{"formula": "MoWSe4", "case": "2D sheet", "xc": "r2SCAN meta-GGA", "electron affinity [eV]": 3.89}